Computed values

the Wulff shape of non-polar orthorhombic (Pbcn) Hf0.5Zr0.5O2 (with water at a chemical potential of -1.5 eV from a free molecule's energy at 0 K, built from the faces (001), (010), (011), (100), (101), (110), (111)) was studied in r2SCAN+rVV10 (remark: not checked against measurements), where its proportion of the surface exposed as (101) faces equals 2 %.